DFT results

With WC, we obtain for the monoclinic ScIrGa2(001) surface (P21/m, No. 11) (14.4 Å film) (remark: doubtful: it includes the strain energy of another functional's geometry) a surface energy of 1.3 J/m2. With BEEF-vdW, we obtain for the (001) surface of Au5Ag6Zn (Immm) (18.1 Å film) (remark: doubtful: it includes the strain energy of another functional's geometry) a surface energy of 0.8 J/m2. With MACE-MPA-0 (machine-learned potential), we obtain for the trigonal Hf3NbAl2C2(11-20) surface (P3m1, No. 156) (8.0 Å film) a surface energy of 2.1 J/m2. With HSE, we obtain for the orthorhombic Ta5Co(010) surface (Cmmm, No. 65) (13.3 Å film) (remark: doubtful: it includes the strain energy of another functional's geometry) a surface energy of 2.7 J/m2. Calculations on the (010) surface of NbRh (P21/m) (9.1 Å film) with GGA-PBEsol yield a surface energy of 2.5 J/m2. Calculations on the tetragonal Zr4NiGe(100) surface (I422, No. 97) (13.0 Å film) with HSE (remark: doubtful: it includes the strain energy of another functional's geometry) yield a surface energy of 2.1 J/m2. With HSE, we obtain for the (10-10) facet of hexagonal lithium chloride (LiCl) (P63/mmc, No. 194) (12.3 Å film) a surface energy of 0.2 J/m2. With EAM (force field), we obtain for the monoclinic Ti3Mo5(010) surface (C2/m, No. 12) (6.7 Å film) a surface energy of 1.9 J/m2. Calculations on the trigonal MgZn2P2(11-20) surface (P-3m1, No. 164) (5.9 Å film) with MACE-MPA-0 (machine-learned potential) yield a surface energy of 0.7 J/m2. With GGA-PBEsol, we obtain for the tetragonal Ca2MgCu4(101) surface (I4/mcm, No. 140) (12.0 Å film) a surface energy of 1.0 J/m2. Calculations on the (0001) facet of hexagonal plutonium trichloride (PuCl3) (P63/m, No. 176) (6.2 Å film) with PET-OMat-S (machine-learned potential) yield a surface energy of 0.3 J/m2. With LDA, we obtain for the tetragonal ordered Cd0.4Zn0.6Se(100) surface (I-4m2, No. 119) (6.1 Å film) (remark: doubtful: it includes the strain energy of another functional's geometry) a surface energy of 0.5 J/m2. With rVV10, we obtain for the tetragonal BaMgPt2Al(100) surface (I-4m2, No. 119) (6.4 Å film) (remark: doubtful: it includes the strain energy of another functional's geometry) a surface energy of 1.1 J/m2. Calculations on the tetragonal Ti2MnFe(110) surface (P4/mmm, No. 123) (4.1 Å film) with r²SCAN (remark: doubtful) yield a surface energy of 2.1 J/m2. With r²SCAN, we obtain for the monoclinic SbGaS2Te(010) surface (Cc, No. 9) (13.9 Å film) (remark: doubtful: it includes the strain energy of another functional's geometry) a surface energy of 0.1 J/m2. With r2SCAN+SOC, we obtain for the (010) surface of Mg3RhGa2 (Immm) (8.8 Å film) (remark: doubtful: it includes the strain energy of another functional's geometry) a surface energy of 1.0 J/m2. Calculations on the cubic PuRh3(111) surface (Pm-3m, No. 221) (4.5 Å film) with rev-vdW-DF2 (remark: doubtful: it includes the strain energy of another functional's geometry) yield a surface energy of 2.2 J/m2. With HSE, we obtain for the tetragonal ScGeTe(100) surface (P4/nmm, No. 129) (5.7 Å film) (remark: doubtful: it includes the strain energy of another functional's geometry) a surface energy of 1.0 J/m2. Calculations on the tetragonal AgCu2Al4(100) surface (I4mm, No. 107) (6.9 Å film) with r²SCAN (remark: doubtful: it includes the strain energy of another functional's geometry) yield a surface energy of 1.2 J/m2. With MACE-MPA-0 (machine-learned potential), we obtain for the monoclinic Sc6O5(010) surface (C2/m, No. 12) (14.1 Å film) a surface energy of 1.4 J/m2. Calculations on the trigonal Pt2ZnGe2(11-20) surface (P-3m1, No. 164) (8.6 Å film) with GGA-PBEsol yield a surface energy of 0.9 J/m2. With optPBE-vdW, we obtain for the hexagonal Ag3CuIn3(10-11) surface (P63/mmc, No. 194) (7.6 Å film) (remark: doubtful: it includes the strain energy of another functional's geometry) a surface energy of 0.7 J/m2. Calculations on the (11-20) surface of InAuCuBi (P3m1) (4.3 Å film) with PET-MAD-S 1.6 (machine-learned potential) yield a surface energy of 0.6 J/m2. With GGA-PBEsol, we obtain for the orthorhombic CrPd5Au6(001) surface (Immm, No. 71) (11.9 Å film) (remark: not the ground state) a surface energy of 1.5 J/m2. With r2SCAN+SOC, we obtain for the orthorhombic Ta2Pd(110) surface (Fmmm, No. 69) (13.8 Å film) (remark: doubtful: it includes the strain energy of another functional's geometry) a surface energy of 2.6 J/m2. With r2SCAN+SOC, we obtain for the hexagonal Hf3Zr3AuSb2(10-10) surface (P-62m, No. 189) (6.7 Å film) (remark: doubtful: it includes the strain energy of another functional's geometry) a surface energy of 1.8 J/m2. With HSE, we obtain for the tetragonal RuPt(110) surface (P4/nmm, No. 129) (5.7 Å film) (remark: doubtful: it includes the strain energy of another functional's geometry) a surface energy of 2.8 J/m2. With HSE, we obtain for the trigonal Au3In4Bi3(11-20) surface (P3m1, No. 156) (4.4 Å film) (remark: doubtful: it includes the strain energy of another functional's geometry) a surface energy of 0.3 J/m2. Calculations on the (110) surface of SrSiAs2 (I-42d) (12.6 Å film) with MS2 (remark: doubtful: it includes the strain energy of another functional's geometry) yield a surface energy of 0.6 J/m2. With HSE, we obtain for the tetragonal BaZn2InSn(100) surface (P4/nmm, No. 129) (9.3 Å film) (remark: doubtful: it includes the strain energy of another functional's geometry) a surface energy of 0.7 J/m2. With r²SCAN, we obtain for the tetragonal FrCdP(100) surface (P4/nmm, No. 129) (20.2 Å film) a surface energy of 0.4 J/m2. Calculations on the hexagonal SrAuAs(11-20) surface (P-6m2, No. 187) (6.6 Å film) with MS-B86bl (remark: doubtful: it includes the strain energy of another functional's geometry) yield a surface energy of 0.7 J/m2.